{"compound": "Cl1 Dy1 Mo1 O4", "space_group": "C2/m", "system": "Dy on the Mo site (Dy_Mo), in the growth limit that most favours this defect", "method": "r²SCAN with HSE06 band edges", "remark": "further charges may be stable", "defect formation energy with EF halfway between the VBM and CBM [eV]": 6.43}
{"compound": "(110)-oriented full-Heusler YPd2Sb surface", "system": "terminated by YPd2Sb over YPd2Sb", "method": "r2SCAN meta-GGA", "outward relaxation of surface Y atoms relative to the slab center [Å]": 0.21, "outward relaxation of surface Pd atoms relative to the slab center [Å]": -0.21, "outward relaxation of surface Sb atoms relative to the slab center [Å]": -0.03}
{"compound": "P12 Ru4 Y1", "space_group": "Im-3", "method": "r2SCAN meta-GGA", "mean atomic volume [A^3/atom]": 15.3}
{"compound": "sillenite-type Bi12TiO20", "method": "r²SCAN with HSE06 band edges", "p-type limit of EF − EV [eV]": 1.27, "EC − EF at the n-type dopability limit [eV]": 0.76}
{"compound": "Ba2 Cs1 O10 Ta3", "space_group": "P4/mmm", "system": "Ta vacancy (V_Ta), Wyckoff 1d, x = 0.5, y = 0.5, z = 0.5", "method": "r²SCAN with HSE06 band edges", "zero-phonon line energy E_ZPL for capture of an electron by the defect with charge -4 [eV]": 1.78, "reorganization energy for electron capture by the q = -4 defect [eV]": 1.28, "mean phonon energy of the q → q − 1 electron-capture transition with q = -4 [meV]": 54, "lower bound on the electron–phonon coupling strength (Huang–Rhys S) for electron capture at defect charge -4": 23.8, "classical barrier for nonradiative electron capture in the -4 charge state [eV]": 0.05}
{"compound": "N4 Ti3 V1", "space_group": "Cmmm", "system": "neutral Ti vacancy (Vac_Ti), under Ti-rich growth conditions, 2a site at x = 0, y = 0, z = 0", "method": "r2SCAN meta-GGA", "formation energy [eV]": 3.05}
{"compound": "SnTe0.5As0.5", "space_group": "Fm-3m", "system": "statistically disordered mixed crystal", "method": "r²SCAN+rVV10", "average Sn–Te nearest-neighbor distance [Å]": 3.12, "average Sn–As nearest-neighbor distance [Å]": 2.94}
{"compound": "Ag2Al2SeS3", "space_group": "C2", "system": "(110) surface, ending in Ag over S, from the bulk band edges", "method": "r2SCAN meta-GGA", "conduction band minimum below the vacuum level [eV]": 3.77}
{"compound": "Bi1 Cs5 Mo4 O16", "space_group": "C2/c", "system": "Bi on the Mo site (Bi_Mo), on the 8f position with (x, y, z) = (0.21, 0.31, 0.64)", "method": "HSE06 hybrid DFT", "(3+/2+) charge transition level above the VBM [eV]": 1.02, "(3+/2+) charge transition level below the CBM [eV]": 3.85, "(0/1−) charge transition level above the VBM [eV]": 2.12, "(0/1−) charge transition level below the CBM [eV]": 2.75}
{"compound": "hexagonal yttrium oxide", "space_group": "P-3m1", "system": "substitutional C impurity at the O site (C_O), 1a (0, 0, 0)", "method": "DD-RSH-CAM", "remark": "further charges may be stable", "(4+/3+) charge transition level above the VBM [eV]": 3.47, "(4+/3+) charge transition level below the CBM [eV]": 3.54, "(3+/2+) charge transition level above the VBM [eV]": 3.52, "(3+/2+) charge transition level below the CBM [eV]": 3.50, "(2+/1+) charge transition level above the VBM [eV]": 3.65, "(2+/1+) charge transition level below the CBM [eV]": 3.37}
{"compound": "(100)-oriented Cs1 O6 U1 V1 surface", "space_group": "P21/c", "system": "terminated by Cs over O, from the bulk band edges", "method": "r2SCAN meta-GGA", "VBM depth below vacuum [eV]": 4.77}
{"compound": "(10-11)-oriented Al5 Mo1 surface", "space_group": "P321", "system": "terminated by Al (out of 7 Al) over half a layer of Al, Al (out of Mo2Al3), Al (out of 6 Al), half a layer of Al, Al (out of MoAl2), Mo (out of MoAl), 3 Al (out of 5 Al), Al, Al (out of MoAl2), Mo (out of MoAl), half a layer of Al, 4 Al (out of 6 Al), Al, Mo2Al2 (out of Mo2Al3), half a layer of Al, 4 Al (out of 7 Al) and 2 Al and, on the other side, terminated by 3 Al (out of 7 Al) over half a layer of Al, Al (out of Mo2Al3), 2 Al (out of 6 Al), half a layer of Al, Al (out of MoAl), MoAl (out of MoAl2), MoAl, 2 Al (out of 5 Al), Al, Al (out of MoAl), MoAl (out of MoAl2), MoAl, half a layer of Al, 5 Al (out of 6 Al), Al, Mo2Al2 (out of Mo2Al3), half a layer of Al, 6 Al (out of 7 Al) and 2 Al", "method": "r2SCAN meta-GGA", "mean surface energy γ [J/m^2]": 1.68, "mean tensile surface stress averaged over in-plane directions [N/m]": 1.3}
{"compound": "Ca5 Ga6 O14", "space_group": "Cmc21", "system": "substitutional Mg impurity at the Ga site (Mg_Ga), Wyckoff position 8b at (0.24, 0.1, 0.27)", "method": "r²SCAN with HSE06 band edges", "zero-phonon line energy E_ZPL for capture of an electron by the defect with charge 0 [eV]": 3.39, "reorganization energy for electron capture by the q = 0 defect [eV]": 1.22, "mean phonon energy of the q → q − 1 electron-capture transition with q = 0 [meV]": 53, "lower bound on the electron–phonon coupling strength (Huang–Rhys S) for electron capture at defect charge 0": 22.9, "classical barrier for nonradiative electron capture in the 0 charge state [eV]": 0.97, "emission peak energy for radiative electron capture in charge state 0 [eV]": 2.18}
{"compound": "(110)-oriented Au1 Nb1 surface", "space_group": "Cmme", "system": "terminated by half a layer of Au1 Nb1 over Au1 Nb1", "method": "r2SCAN meta-GGA", "outward relaxation of surface Nb atoms relative to the slab center [Å]": -0.39, "outward relaxation of surface Au atoms relative to the slab center [Å]": -0.07}
{"compound": "(0001)-oriented Au2 Ga2 Mg1 Sr1 surface", "space_group": "P-3m1", "system": "terminated by half a layer of Sr over Ga", "method": "r2SCAN meta-GGA", "outward relaxation of surface Sr atoms relative to the slab center [Å]": -0.32}
{"compound": "(0001)-oriented 3R-niobium disulfide surface", "system": "terminated by S over Nb", "method": "r²SCAN+rVV10", "mean surface energy γ [J/m^2]": 0.19, "cleavage energy Ecl [meV/Å²]": 23.5, "mean tensile surface stress averaged over in-plane directions [N/m]": 0.0}